DFT results

1. fcc Au(110)/tetragonal AlGaAs2(100) [zincblende (110)] interface: r²SCAN+rVV10 with HSE06 band edges (remark: this method failed a lab check: a barrier's change between two metals on one substrate) n-type Schottky barrier height 1.12 eV, p-type Schottky barrier height 0.630 eV
2. fcc Ni(110) covered by rutile RuO2(100): r²SCAN+rVV10 work of separation (WoS) 2.70 J/m², shortest film–substrate distance 1.85 angstrom, V_CPD 1.51 eV
3. ZrNi3Be2 [Cmmm]: DFT (LDA) K0 192 GPa
4. rutile RuO2(110)/rhombohedral MgPdF6(21-3-2) interface: r²SCAN+rVV10 with HSE06 band edges (remark: this method failed a lab check: a barrier's change between two metals on one substrate) n-type Schottky barrier height 0.560 eV, p-type Schottky barrier height 3.68 eV
5. cubic SrSe(100) covered by orthorhombic AlInN2(010) [wurtzite (10-10)]: r²SCAN+rVV10 work of separation (WoS) 0.828 J/m², shortest film–substrate distance 2.60 angstrom, interface dipole barrier 1.23 eV
6. P63mc BeO(10-10) on Pm-3m KMgF3(100): r²SCAN+rVV10 with HSE06 band edges band offset VBM(BeO) − VBM(KMgF3) 1.91 eV, band offset CBM(BeO) − CBM(KMgF3) 1.70 eV
7. BeTe(110) with a HfSi2 overlayer: DFT-r2SCAN interfacial energy 0.830 J/m²
8. KYC3 [Pmmn, no. 59]: DFT-r2SCAN shear modulus 17 GPa, modulus of elasticity 47 GPa
9. rock-salt LiF(100) covered by cubic SrHg(100): r²SCAN+rVV10 (remark: this method failed a lab check: work of separation) work of separation (WoS) 0.281 J/m²
10. cubic TiN(100) covered by cubic LaS(100): r²SCAN+rVV10 work of separation (WoS) 1.17 J/m², shortest film–substrate distance 2.67 angstrom, V_CPD -0.779 eV
11. cubic AgCl(100) covered by cubic NaCl(100), fit 2: r²SCAN+rVV10 work of separation (WoS) 0.321 J/m², shortest film–substrate distance 2.94 angstrom, interface dipole barrier -0.273 eV
12. hexagonal PdTe(10-10) covered by cubic ZrC(100): r²SCAN+rVV10 work of separation (WoS) 0.862 J/m², shortest film–substrate distance 2.24 angstrom, V_CPD -1.09 eV